First-principles data

pristine Mo(110), surface Mo atom (bonded to 10 Mo, and to N of the adsorbate; 0.1 Å above the adsorbate-free surface's top heavy atom) beside intact adsorbed HNEtMe, coverage 0.89 per nm² | RPBE ΔSCF on r2SCAN+rVV10 geometries (remark: its lab check passed, but had no case like this) | Mo 3d5/2 core-level binding energy relative to EF (calibrated against one experimental peak) 227.80 eV | Mo 3d5/2 CLS relative to the substrate component -0.09 eV